Calculated properties

reaction in water in which HF and H3O⁺ jointly split the Ge–N bond of a Ge(OH)3-NH2 cluster mimicking an oxidized germanium nitride surface, 3 additional explicit water molecules, 1 M preassociated etchant, associative pathway by PBE0-D3(BJ)/SMD//B3LYP-D4 (remark: this method missed its lab check; the change with temperature is unreliable) -> per-bond log10 TST rate (rate in s⁻¹) for 1 M preassociated etchant at T = 80 °C 4.8
Hf-O bond breaking by aqueous HF/H3O⁺ etchant in the Hf(OH)3-OSi(OH)3 cluster model of Hf silicate, 3 additional explicit water molecules, 1 M preassociated etchant, incoming ligand binds to the metal first by PBE0-D3(BJ)/SMD//B3LYP-D4 (remark: this method missed its lab check; the change with temperature is unreliable; the metal has fewer neighbors than in many solids, so may react far more easily than its film; the metal may hold too few waters; ωB97M-V's barriers on metals are below measured ones; forms with a further bridge, which can be much lower, were left out) -> per-bond log10 TST rate (rate in s⁻¹) for 1 M preassociated etchant at T = 80 °C 2.6
aqueous cleavage of the Si-O bond of Si(OH)3-OAl(OH)3⁻ (a cluster model of a silicate of Al) by F⁻, 3 additional explicit water molecules, 1 M etchant, associative mechanism by r2SCAN-D4/SMD//B3LYP-D4 (remark: this method missed its lab check; the change with temperature is unreliable; continuum solvation is poor at so high a charge; the metal has fewer neighbors than in many solids, so may react far more easily than its film; the metal may hold too few waters; forms with a further bridge, which can be much lower, were left out) -> lg(k/s⁻¹) per bond from Eyring theory at 80 °C and c(etchant) = 1 mol/L -1.9
OH⁻-induced B–F cleavage of the [B(OH)2F-F]⁻ anion in water, dissociative mechanism, 3 additional explicit waters, etchant concentration 1 mol/L by ωB97M-V/C-PCM//B3LYP-D4 (remark: this method missed its lab check; the change with temperature is unreliable; continuum solvation is poor at so high a charge) -> lg(k/s⁻¹) per bond from Eyring theory at 80 °C and c(etchant) = 1 mol/L 0.4